Simulation summary

With CCSD(T)//ωB97X-D3(BJ), we obtain for the gas-phase dissociative electron attachment e⁻ + GeH3(NMe2) → GeH3 + NMe2⁻ (remark: not checked against measurements) a thermochemical threshold energy at 0 K of 2.58 eV. Calculations on a free pair of neutral lithium and mercury atoms (putative electronic ground state) with scalar-relativistic r2SCAN yield an energy of the next electron configuration found above the lowest (1.6 Å apart) of 0.16 eV, an energy of the next electron configuration found above the lowest (1.8 Å apart) of 0.05 eV, an energy of the next electron configuration found above the lowest (2 Å apart) of 0.28 eV, an energy of the next electron configuration found above the lowest (2.2 Å apart) of 0.50 eV, an energy of the next electron configuration found above the lowest (2.4 Å apart) of 0.70 eV and an energy of the next electron configuration found above the lowest (2.6 Å apart) of 0.89 eV. With RPBE//r2SCAN+rVV10, we obtain for the etch step *TiF2 + HCl(g) → *TiF2-Cl + H (on 1 O) (HCl splitting its H-Cl bond) on fluorine-covered rutile TiO2(110) slab with 5.2 atop and 5.2 bridge-site F atoms per nm² (1.15 nm² cell, site where one titanium atom initially has bonds of 1.86, 1.90, 1.90 and 2.02 Å to oxygen and 1.97 and 1.97 Å to fluorine) (remark: not checked against measurements; a lower path may exist; a surface atom is also pulled from its site; sensitive to the slab's thickness; the surface is metastable, as it has a lower form) an activation barrier (from the adsorbed state) of 1.88 eV, a transition-state energy (relative to the separated reactants) of 1.94 eV, a reverse barrier of 0.93 eV and an overall barrier (largest rise from any state to a later one) of 1.94 eV. Calculations on (tert-butylimido)tris(dimethylamido)tantalum adsorbed on a full inhibitor layer of butanethiol (bound by BuSH → C4H9* + S* + ½ H2; 2.7 per nm²), less one molecule per cell, on bare W(110) surface (lateral cell area: 1.48 nm²) with r2SCAN+rVV10 (remark: not checked against measurements; the inhibitors move aside, over an unknown barrier) yield a molecular adsorption energy (negative if bound) of -1.10 eV. With rev-vdW-DF2, we obtain for CoH(PF3)2(ads) on CoSi(100) with Co/Si termination (remark: this method missed its lab check) a formation energy (against Co(s), HF(g), PH3(g) and H2(g)) of -5.79 eV. With hybrid DFT (HSE06), we obtain for an O vacancy near an interface of the HfO2/SiO2/Si(001) stack (2.6 Å into the amorphous SiO2 from interface 3, the second interface of SiO2 with HfO2, at a site bonded to 1 Hf + 1 Si, Fermi level at the VBM of Si, against O2 molecules) (remark: one site in one model; not checked against measurements) a formation energy (charge +2) of 5.58 eV, a formation energy (charge +1) of 5.92 eV and a formation energy (charge 0) of 6.26 eV. Calculations on tetragonal (P42/nmc) HfO2 with Eu on 6.25% of the cation sites and compensating vacancies on 1.56% of the O sites (stress-free, one quasi-random Hf30Eu2O63 cell) with DFT (PBEsol) (remark: the same calculation in r2SCAN+rVV10 missed its lab check; the tetragonal cell is distorted, and is tetragonal only on average; the cell is held, and may deform if free) yield a mean static permittivity (at fixed strain) of 54.8, a lowest principal static permittivity (at fixed strain) of 23.6, a middle principal static permittivity (at fixed strain) of 61.2 and a highest principal static permittivity (at fixed strain) of 79.5. Calculations on the reaction Ru(Cp)* → Ru(cyclo[CCHCHCHCH])* + H* on Ru(0001) precovered with 3.9 CN per nm² (simulation cell of 1.02 nm² in the surface plane) with rev-vdW-DF2 yield a C-H distance in the transition state (breaking bond) of 1.58 Å, a magnitude of the transition state's imaginary frequency (rigid slab) of 880 cm-1, a net Bader charge on the adsorbate in the transition state of 0.48 e and a zero-point correction to the forward barrier of -0.24 eV. Calculations on an isolated Au adatom on H-passivated Si(111) with one H per top-layer Si atom (adsorbate–surface reactions permitted) with DFT (PBEsol) (remark: the same calculation in r2SCAN+rVV10 missed its lab check; it reacts with the surface, and a lower structure may well be missing) yield a binding energy against the free atom (positive if bound) of 1.50 eV. Calculations on the solution-phase reaction HF + GeCl(OH)2(OGeH3) → GeH3(OH) + GeFCl(OH)2 (solvent: water) (1 M undissociated species in pure water, implicit solvent only) with ωB97M-V/C-PCM//B3LYP-D4 (remark: checked against only a few measurements) yield a Gibbs energy of reaction at 25 °C of -14.1 kJ/mol. Calculations on Ag adatom on freestanding perfect graphene, biaxially stretched by 6% (landing site, 72 atoms in the sheet supercell) with r2SCAN+rVV10 yield a work function (on the atom's side) of 4.43 eV. Calculations on Ti on Pd(110) in pseudomorphic registry (1 monolayer) with r2SCAN+rVV10 (remark: the slab's magnetism may be an artefact) yield a work function of 3.46 eV, a shortest distance from the first layer to substrate Pd of 2.49 Å, a Bader charge per atom of the first layer of 1.10 e, a magnitude of the top layer's Hirshfeld spin moment per atom of 1.00 μB and a top layer's d-band centre relative to the Fermi level of 0.69 eV. With ωB97M-V//ωB97X-D3(BJ), we obtain for the gas-phase dissociative electron attachment e⁻ + HfCl3(OPh) → HfCl2(OPh)⁻ + Cl (remark: not checked against measurements) a thermochemical threshold energy at 0 K of 4.09 eV. Calculations on an O atom (bonded to 4 Ga at 1.91 to 2.11 Å; 5.9 Å into the β-Ga2O3 from the interface) in a stack of amorphous Al2O3 on β-Ga2O3(-201) with PBEsol ΔSCF on HSE06 geometries (remark: atoms' shifts narrowly missed their lab check; one small model of the interface; the glass has partly ordered) yield a core-level O 1s binding-energy shift (relative to the mean line inside the β-Ga2O3) of 0.04 eV, an initial-state part of the O 1s shift (relative to the mean line inside the β-Ga2O3) of 0.14 eV and a final-state (screening) part of the O 1s shift (relative to the mean line inside the β-Ga2O3) of -0.10 eV. Calculations on the reaction NH3* + I* → NH2* + HI* on the Al/Rh-terminated RhAl(110) surface with optB88-vdW//rev-vdW-DF2 (remark: the same calculation in rev-vdW-DF2 missed its lab check) yield an activation barrier from the separately adsorbed reactants of 1.72 eV. Calculations on tantalum at an interstitial site in 4H-SiC (N↑ − N↓ equivalent to 1 μB at q = 0 and 0 μB at q = -1) with DFT (r2SCAN) yield a mass-weighted displacement ΔQ between the charge states (0/-1) of 0.97 amu^½ Å and a largest displacement of an atom between the charge states (0/-1) of 0.08 Å. Calculations on a free-standing (011) film of 10 cation layers cut from polar orthorhombic (Pca21) Hf0.5Zr0.5O2 (polar axis c, Hf and Zr in alternate planes, bare) with LDA on r2SCAN+rVV10 geometries (remark: not checked against measurements; includes the effect of the field from its faces' net charge; it may have no barrier to the lower form; only metastable) yield an excess energy per surface area (mean of both faces, relative to the crystal) of 2.090 J/m² and an energy relative to the bulk monoclinic (P21/c) phase of 532.3 meV per cation. Calculations on gaseous SiMeF⁺ (doublet, cation of: fluoro(methyl)silicon) with ωB97X-D3(BJ) yield a Si-C distance of 1.856 Å, a Si-F distance of 1.554 Å and a C-Si-F angle of 115 degrees. Calculations on F at the Σ7 (321)[-111] symmetric tilt grain boundary in fcc Ir (one solute atom per 0.83 nm²) with DFT (r2SCAN) (remark: not checked against measurements) yield a free-surface segregation energy from a substitutional site in bulk Ir (negative if bound) (solute at its most stable site on either fracture surface) of -4.94 eV. Calculations on PF3(ads) → PF2(ads) + F(ads) on Si-terminated Mo3Si(110) with harmonic transition-state theory on rev-vdW-DF2 (remark: this method missed its lab check on barriers) yield a log10 of the forward rate constant in s⁻¹ (200 °C) of 3.9, a log10 of the forward rate constant in s⁻¹ (300 °C) of 5.4, a log10 of the forward rate constant in s⁻¹ (400 °C) of 6.5, a log10 of the backward rate constant in s⁻¹ (300 °C, per site at unit coverages) of 3.9 and a log10 of the reaction probability per collision from the gas (300 °C) of -0.1. With ωB97M-V//ωB97X-D3(BJ), we obtain for ZnO⁺ → Zn⁺ + O in the gas phase (remark: not checked against measurements) a dissociation energy at 0 K of 1.68 eV. Calculations on the cleavage of the Si–Ge bond by aqueous OH⁻ in the SiF3-GeH3 cluster model of SiGe (plus 3 explicit H2O, etchant conc. 1 M, proceeding associatively) with ωB97M-V/SMD//B3LYP-D4 (remark: this method missed its lab check) yield an electronic energy of the reactant complex relative to the separated reactants of -20.4 kJ/mol, an electronic energy of the first intermediate relative to the separated reactants (adduct) of -46.8 kJ/mol, an electronic energy of the second transition state relative to the separated reactants (2 H transfers) of -45.9 kJ/mol, an electronic energy of the second intermediate relative to the separated reactants (adduct) of -144.8 kJ/mol, an electronic energy of the third transition state relative to the separated reactants (Si-Ge breaks) of -86.1 kJ/mol and an electronic energy of the third intermediate relative to the separated reactants (with the bond broken and a new group on the center) of -95.8 kJ/mol. Calculations on the reaction CoH(PF3)3* → Co(PF3)3* + H* on Si-terminated CoSi2(111) with harmonic transition-state theory on r2SCAN+rVV10//rev-vdW-DF2 (remark: the same calculation in rev-vdW-DF2 missed its lab check on barriers) yield a log10 of the forward rate constant in s⁻¹ (200 °C) of 9.7, a log10 of the forward rate constant in s⁻¹ (300 °C) of 10.2, a log10 of the forward rate constant in s⁻¹ (400 °C) of 10.6 and a log10 of the backward rate constant in s⁻¹ (300 °C, per site at unit coverages) of 8.4. Calculations on dissolved Cu in N3 Nb4 (space group I4/mmm, no. 139) (chemical-potential range limited by precipitation of the pure elements or by vacancies forming spontaneously, without other compounds as competing phases) with RPBE on r2SCAN geometries (remark: not checked against measurements; this route is in doubt) yield an equilibrium activation energy of diffusion as an interstitial, from its most stable site (Nb-rich) of 4.27 eV and an equilibrium activation energy of diffusion as an interstitial, from its most stable site (N-rich) of 5.64 eV.